When monoclinic V₂TaCsO₈ [P2₁/m, monoclinic] is calculated with r2SCAN, the volumetric mass density is 4.39 g/cm^3.
When tetragonal Sn₄GaPd₃Sr₂ [P4̄m2, tetragonal] is calculated with r2SCAN, the volumetric mass density is 7.33 g/cm^3.
When tetragonal Pt₂DySi₂ [I4/mmm, tetragonal] is calculated with r2SCAN (remark: elastically unstable), the volumetric mass density is 11.9 g/cm^3.
When AgBiZnO4 [Imma] is calculated with r2SCAN, the volumetric mass density is 7.69 g/cm^3.
When Ba2CoIr [R3m] is calculated with r²SCAN+rVV10 (remark: elastically unstable), the volumetric mass density is 6.63 g/cm^3.
We ran r2SCAN on orthorhombic Sn₂GaMg₂ [Cmc2₁, orthorhombic] and found that its volumetric mass density is 5.15 g/cm^3.
When monoclinic ZrAg₂Se₂S [C2/m, monoclinic] is calculated with r2SCAN (remark: elastically unstable), the volumetric mass density is 5.85 g/cm^3.
We ran r²SCAN+rVV10 on monoclinic BiBa₂Te₄ [C2/m, monoclinic] (remark: elastically unstable) and found that its volumetric mass density is 6.36 g/cm^3.
We ran r²SCAN+U on monoclinic CoSbF₅ [C2/c, monoclinic] and found that its volumetric mass density is 4.89 g/cm^3.
When monoclinic Sn₂P₂O₁₂S [Cc, monoclinic] is calculated with r2SCAN, the volumetric mass density is 3.68 g/cm^3.
We ran r²SCAN+rVV10 on orthorhombic Ag₃SbSe₄ [Pmn2₁, orthorhombic] and found that its volumetric mass density is 6.06 g/cm^3.
We ran r2SCAN on LaZn3As3 [P63/mmc] and found that its volumetric mass density is 5.90 g/cm^3.
We ran r2SCAN on monoclinic ScAgCaSe₃ [P2₁/m, monoclinic] and found that its volumetric mass density is 5.17 g/cm^3.
When SrZrF6 [Fm-3m] is calculated with r2SCAN, the volumetric mass density is 2.79 g/cm^3.
We ran r2SCAN on monoclinic Yb₂GeS₄ [P2₁/m, monoclinic] and found that its volumetric mass density is 5.81 g/cm^3.
When rhombohedral IrNiBa₂ [R3m, rhombohedral] is calculated with r²SCAN+rVV10 (remark: elastically unstable), the volumetric mass density is 6.60 g/cm^3.
We ran r2SCAN on La2Ag2Ti3O10 [I4/mmm] (remark: elastically unstable) and found that its volumetric mass density is 6.24 g/cm^3.
When orthorhombic CoLa₃O₇ [Cmcm, orthorhombic] is calculated with r²SCAN+U, the volumetric mass density is 6.37 g/cm^3.
We ran r2SCAN on trigonal Sn₅Al₄Li₉ [P3̄m1, trigonal] (remark: elastically unstable) and found that its volumetric mass density is 3.65 g/cm^3.
When triclinic ordered PbZr₀.₈Ti₀.₂O₃ [P1, triclinic] is calculated with r2SCAN, the volumetric mass density is 7.93 g/cm^3.
We ran r2SCAN on Ag2In6Sn [C2/m] and found that its volumetric mass density is 7.34 g/cm^3.
We ran r2SCAN on tetragonal Sn₂Zn₂Sr [P4/nmm, tetragonal] and found that its volumetric mass density is 6.22 g/cm^3.
We ran r2SCAN on orthorhombic CrVP [Ima2, orthorhombic] and found that its volumetric mass density is 6.23 g/cm^3.
When orthorhombic Fe₄Zr₂ScGe₄ [Immm, orthorhombic] is calculated with r2SCAN, the volumetric mass density is 7.10 g/cm^3.